DFT results

r2SCAN+rVV10 run on ZnInGaTe₂Se₂ (P1) finished: calculated smallest direct band-gap energy E_g,dir = 1.52 eV, calculated SOC-corrected band gap = 1.36 eV
HSE06 run on C₃H₇BaN₃O₃S₃ (P2₁/c) finished: calculated smallest direct band-gap energy E_g,dir = 3.66 eV, calculated SOC-corrected band gap = 3.58 eV